Simulation summary

amorphous gallium zinc oxide with an atomic Ga:Zn ratio of 1:5, Zn atom (bonded to 4 O at 1.88 to 2.12 Å), defect-free quenched configuration #3; DFT-r2SCAN (remark: such values missed their lab check; a learned potential made the glass); ⁶⁷Zn quadrupole coupling constant (C_Q) 25.4 MHz; EFG asymmetry parameter η 0.45
amorphous gallium zinc oxide with an atomic Ga:Zn ratio of 1:2, Zn atom (bonded to 4 O; 3.83 Å from the defect) at an O vacancy (charge 0; the missing O was bonded to 2 Ga and 2 Zn; nearest metals Ga at 1.5 Å, Zn at 1.5 Å, Ga at 1.9 Å, Zn at 2.9 Å and Ga at 3.5 Å); HSE06 on r2SCAN geometries (remark: such values missed their lab check; a learned potential made the glass); ⁶⁷Zn quadrupole coupling constant (C_Q) 17.2 MHz
amorphous indium zinc oxide with an atomic In:Zn ratio of 1:2, Zn atom (bonded to 4 O at 1.90 to 2.14 Å), defect-free quenched configuration #5; DFT-r2SCAN (remark: such values missed their lab check; a learned potential made the glass); ⁶⁷Zn quadrupole coupling constant (C_Q) 25.7 MHz; EFG asymmetry parameter η 0.77
amorphous gallium zinc oxide with an atomic Ga:Zn ratio of 1:1, Zn atom (bonded to 4 O at 1.91 to 2.01 Å), defect-free quenched configuration #7; DFT-r2SCAN (remark: such values missed their lab check; a learned potential made the glass); ⁶⁷Zn quadrupole coupling constant (C_Q) 18.9 MHz; EFG asymmetry parameter η 0.25
amorphous indium zinc oxide with an atomic In:Zn ratio of 1:5, Zn atom (bonded to 3 O; to 4 O without the defect; 2.58 Å from the defect) at an O vacancy with one H 3.5 Å away (charge -1; as H on metal; the missing O was bonded to 1 In and 3 Zn; the metals nearest to the vacant site are In at 1.6 Å, Zn at 1.9 Å, Zn at 2.6 Å, Zn at 2.6 Å and Zn at 3.0 Å); HSE06 on r2SCAN geometries (remark: such values missed their lab check; a learned potential made the glass; metals trap two of the electrons, and in HSE06 such forms are almost never as stable as charge +1; includes a lasting rearrangement of the glass); ⁶⁷Zn quadrupole coupling constant (C_Q) 54.6 MHz
amorphous indium zinc oxide with an atomic In:Zn ratio of 1:1, Zn atom (neighbours O at 1.95, 1.98 and 2.02 Å; H at 1.62 Å; nearest metal Zn at 2.78 Å; 1.62 Å from the defect) at an O vacancy holding one H (charge -1; as H on metal; the missing O was bonded to 1 In and 2 Zn; nearest metals Zn at 1.7 Å, Zn at 1.9 Å, In at 2.1 Å, Zn at 3.3 Å and Zn at 3.5 Å); LAK on r2SCAN geometries (remark: such values missed their lab check; a learned potential made the glass; it may ionize in a larger cell; metals trap two of the electrons, and in HSE06 such forms are almost never as stable as charge +1; the sign means little, as η is near 1); ⁶⁷Zn quadrupole coupling constant (C_Q) -15.5 MHz; EFG asymmetry parameter η 0.96
amorphous In-Ga-Zn oxide (In:Ga:Zn = 1:3:6), Zn atom (bonded to 4 O; 3.08 Å from the defect) at an O vacancy (charge 0; the missing O was bonded to 2 Ga and 1 Zn; nearest metals Ga at 1.0 Å, Ga at 2.0 Å, Zn at 2.4 Å, Zn at 3.1 Å and Zn at 3.6 Å); LAK on r2SCAN geometries (remark: such values missed their lab check; a learned potential made the glass); ⁶⁷Zn quadrupole coupling constant (C_Q) -20.6 MHz
non-crystalline In–Ga–Zn oxide with [In]:[Ga]:[Zn] = 2:1:3, Zn atom (bonded to 4 O at 1.99 to 2.10 Å), defect-free quenched configuration #6; DFT-r2SCAN (remark: such values missed their lab check; a learned potential made the glass); ⁶⁷Zn quadrupole coupling constant (C_Q) -21.3 MHz; EFG asymmetry parameter η 0.71
amorphous indium zinc oxide with an atomic In:Zn ratio of 1:3, Zn atom (bonded to 4 O; 2.48 Å from the defect) at interstitial H (charge -1; as a hydroxyl; nearest metals Zn at 2.5 Å, In at 2.5 Å, Zn at 2.6 Å, In at 2.7 Å and Zn at 2.7 Å); HSE06 on r2SCAN geometries (remark: such values missed their lab check; a learned potential made the glass; it may ionize in a larger cell; metals trap two of the electrons, and in HSE06 such forms are almost never as stable as charge +1); ⁶⁷Zn quadrupole coupling constant (C_Q) -29.9 MHz